r2SCAN molecular dynamics predicts that one impact of a neutral 6.8 eV Xe atom on pristine platinum (111) surface (45° off-normal incidence, aimed along a line 1.61 Å from one top-layer Pt atom and 0.84 Å from another, substrate temperature 0 K) (remark: not checked against measurements; one trajectory, not a mean) has a kinetic energy of the scattered Xe of 4.62 eV, an E_out/Ein for reflected Xe of 67.9 %, an outgoing angle of the reflected xenon atom with respect to the surface normal of 64 degrees and a scattering angle of reflected Xe relative to the incident direction of 71 degrees.